1. monoclinic HfO2 in P21/c, Pd on Hf's site, net spin 2 μB at charge +2 and 1 μB at charge +1: HSE (remark: the host also self-traps holes; such energies were too low in their lab check) E<sub>opt</sub> (vertical), hole photoionization to the valence band from charge +2 1.18 eV
2. monoclinic gallia, V<sub>O</sub>-H<sub>i</sub> pair, O site with Ga coordination number 3 and average bond distance 1.91 Å, supercell moment 1 μB for charge +2, 0 μB for charge +1, metastable atomic arrangement for charge +2: HISS (remark: one charge is never the lowest (negative U); the pair isn't bound at some charges; the host also self-traps holes; such values missed their lab check) E<sub>opt</sub> (vertical), hole photoionization to the valence band from charge +2 2.05 eV
3. InGaZnO4 in P2/m, Ga on Zn's site next to a vacancy of O, with its cations ordered, on the O site with 3 In + 1 Zn neighbours at a mean 2.12 Å, net spin 0 μB at charge +3 and 1 μB at charge +2: r²SCAN (remark: one charge is never the lowest (negative U); the pair isn't bound at some charges; such energies were too low in their lab check) E<sub>opt</sub> (vertical), electron photoionization to the conduction band from charge +2 1.24 eV, vertical luminescence energy for valence-band hole capture, initial defect charge +2 0.55 eV
4. monoclinic zirconium oxide in P2<sub>1</sub>/c, monoclinic, point defect Ru<sub>Zr</sub>, μ<sub>tot</sub>(q = +2) = 2 μB, μ<sub>tot</sub>(q = +1) = 3 μB: DD-r²SCAN (remark: the spin is unsure; a lower electronic state was found; the host also self-traps holes; such values missed their lab check) E<sub>opt</sub> (vertical), hole photoionization to the valence band from charge +2 2.25 eV
5. 4H-silicon carbide, point defect Co<sub>i</sub>, spin magnetic moments of 2 and 1 μB in charge states +1 and 0, respectively, metastable in charge state 0: HSE (remark: one charge is never the lowest (negative U); a lower electronic state was found; such energies were too low in their lab check) E<sub>opt</sub> (vertical), electron photoionization to the conduction band from charge 0 1.81 eV, vertical luminescence energy for valence-band hole capture, initial defect charge 0 1.33 eV
6. wurtzite gallium(III) nitride in P6<sub>3</sub>mc, hexagonal, point defect N<sub>Ga</sub>, μ<sub>tot</sub>(q = -1) = 1 μB, μ<sub>tot</sub>(q = -2) = 2 μB: DD-r²SCAN (remark: the spin is unsure; such values missed their lab check) E<sub>opt</sub> (vertical), electron photoionization to the conduction band from charge -2 1.72 eV, vertical luminescence energy for valence-band hole capture, initial defect charge -2 1.97 eV
7. β-silicon nitride in P6<sub>3</sub>/m, hexagonal, point defect As<sub>Si</sub>, μ<sub>tot</sub>(q = -2) = 1 μB, μ<sub>tot</sub>(q = -3) = 0 μB: HSE (remark: it has rearranged away from the named sites; one charge is never the lowest (negative U); such energies were too low in their lab check) E<sub>opt</sub> (vertical), electron photoionization to the conduction band from charge -3 2.16 eV, vertical luminescence energy for valence-band hole capture, initial defect charge -3 3.60 eV
8. α-quartz SiO2 in P3221, Re on Si's site, net spin 4 μB at charge -1 and 3 μB at charge -2, in a metastable form at charge -1: DD-r²SCAN (remark: a lower electronic state was found; such values missed their lab check) E<sub>opt</sub> (vertical), electron photoionization to the conduction band from charge -2 5.92 eV, vertical luminescence energy for valence-band hole capture, initial defect charge -2 4.66 eV
9. Si2N2O in Cmc21, vacancy of Si, net spin 0 μB at charge -2 and 1 μB at charge -3, in a metastable form at charge -2: DD-r²SCAN (remark: a lower electronic state was found; such values missed their lab check) E<sub>opt</sub> (vertical), electron photoionization to the conduction band from charge -3 6.16 eV, vertical luminescence energy for valence-band hole capture, initial defect charge -3 1.88 eV
10. α-aluminium oxide, point defect Au<sub>i</sub>, spin magnetic moments of 0 and 1 μB in charge states +1 and 0, respectively, metastable in charge state 0: HSE (remark: one charge is never the lowest (negative U); it has rearranged away from the named sites; such energies were too low in their lab check) E<sub>opt</sub> (vertical), electron photoionization to the conduction band from charge 0 2.91 eV, vertical luminescence energy for valence-band hole capture, initial defect charge 0 5.21 eV